DFT results

* wurtzite zinc selenide, tantalum substitutional on zinc, 1 out of 24: DFT-LDA (remark: doubtful: the moment doesn't fit the electron count, so bands are partly filled on this k-mesh) cell spin magnetic moment 1.398 μ_B, largest single-site spin moment (m_max) 0.804 μ_B
* Ta3Mo (010) surface (P21/m), slab thickness = 4.6 Å: DFT (r2SCAN) nearest-neighbor distance averaged over all atoms 2.606 angstrom, vertical distance between the film's topmost and bottommost nuclei 2.251 angstrom, minimum atomic pair distance r_min 2.575 angstrom
* Rb2ThPbS4 (P2/m), neutral lead-on-thorium antisite defect, 32 atoms per supercell: DFT-LDA largest single-site spin moment (m_max) 0.000 μ_B
* Sr2ZnPAs (Cmc21): HISS calculated E_gap 1.54 eV
* Nb3B2 (P4/mbm), scandium substitutional on niobium (6-fold site), 1 out of 18: DFT (PBEsol) average DOS within approximately ±0.4 eV of the Fermi level 0.374 states/eV per atom
* Zr2NbAu (110) surface (P4/mmm), slab thickness = 4.8 Å: hybrid DFT (HSE06) (remark: doubtful) average DOS within approximately ±0.2 eV of the Fermi level 0.960 states/eV per atom
* PtCuAl4 (001) surface (C2/m), slab thickness = 7.0 Å: SG4 average DOS within approximately ±0.2 eV of the Fermi level 0.424 states/eV per atom
* GaTeSiAs (P3m1), ultrathin sheet, 2 ML: r2SCAN+D3(BJ) (remark: doubtful) ionization energy 5.52 eV
* PdNiAuIn2 (P3m1): r2SCAN-L calculated E_gap 0.00 eV
* Cs2SiH6 (Fm-3m), gallium substitutional on silicon, 1 out of 8: DFT (PBEsol) calculated largest energy gap near the Fermi level 1.764 eV, calculated electronic gap between occupied and empty levels 0.000 eV
* NiCuS4 (C2/c), ultrathin sheet, 1 ML: r2SCAN+rVV10 cleavage energy E_cl 0.31 J m-2
* MoNiB2 (P21/m), neutral carbon in an interstitial position, 32-site supercell, all Δμ = 0 relative to the elemental phases: optB88-vdW (remark: doubtful: it includes the strain energy of another functional's geometry) defect formation enthalpy ΔH_f 3.58 eV
* Ta5Co (C2/m): DFT (PBEsol) lowest optical-branch frequency at the BZ center (negative for an imaginary mode) 107.9 1/cm
* Cd2Zn6S5Te3 (P3m1), copper substitutional on zinc (site 5 of 6), 1 out of 18: DFT (PBEsol) (remark: doubtful) cell spin magnetic moment 0.120 μ_B, largest single-site spin moment (m_max) 0.019 μ_B
* KHfBr2Cl (Cmcm): MACE-MPA-0 (machine-learned potential) ΔH_f -1.43 eV atom⁻¹
* La2Pt2SiGe3 (Amm2): PET-MAD-S 1.6 (machine-learned potential) bulk modulus K 90 GPa